{"compound": "melt-quenched amorphous InGaZnO4 (quench rate 3 K/ps)", "system": "O atom (neighbours Zn at 1.97 Å (which has 4 O), In at 2.17 Å (6 O), Zn at 2.22 Å (5 O), In at 2.26 Å (6 O); 2.48 Å from the defect) with the most spin in its sphere at interstitial H (charge 0; as H on metal; nearest metals Zn at 1.7 Å, Zn at 1.8 Å, Ga at 2.9 Å, Zn at 3.4 Å and Zn at 3.5 Å)", "method": "HSE06 on r²SCAN geometries", "remark": "a learned potential made the glass; this form is never the stable one in HSE06", "net s spin on the atom (in its PAW sphere) [electrons]": 0.006, "net p spin on the atom (in its PAW sphere) [electrons]": 0.219}